DFT results

formula  system  functional  remark  result
unsupported 6-cation-layer (100) slab cleaved from ferroelectric o-HfO2 (Pca21)  polar axis c, 1×2 cell, bare, 1 La for Hf and 1 F for O per 51 Å² cell, dopants in the outermost cation layer  one-shot HSE06 on r²SCAN+rVV10 orbitals and geometries  not checked against measurements; the doped film is only metastable; the k-mesh can miss a band edge  ionisation energy (face near the dopants) 7.43 eV; ionisation energy (far face) 8.44 eV; electron affinity (face near the dopants) 1.88 eV; electron affinity (far face) 2.90 eV; computed band gap (counting any surface states) 5.55 eV
a free-standing (001) film of 6 cation layers cut from tetragonal (P42/nmc) Hf0.5Zr0.5O2  indexed on a 3.6 × 3.6 × 5.2 Å cell, Hf and Zr in alternate planes, with 2 × (O replaced by 2 F) on each face per 26 Å² cell  HSE06 on r²SCAN+rVV10 geometries  this method missed its lab check; it may have no barrier to the lower form; only metastable; the k-mesh can miss a band edge  ionisation energy (from the bulk band edge, mean of both faces) 9.51 eV